crystal & case & functional & remark & quadrupole coupling C_Q of ¹⁷O [MHz] & field-gradient asymmetry η \\
\hline
low-density a-InGaZnO4 (ρ = 4.75 g/cm³) & O atom (bonded to 1 In, 1 Ga and 1 Zn; 3.80 Å from the defect) at an O vacancy holding two H (charge +2; as one H on metal and a hydroxyl; the missing O was bonded to 1 In and 3 Zn; nearest metals Zn at 1.9 Å, In at 1.9 Å, Zn at 2.0 Å, Zn at 3.1 Å and Zn at 3.2 Å) & r²SCAN & such values missed their lab check; a learned potential made the glass & 4.20 & 0.36 \\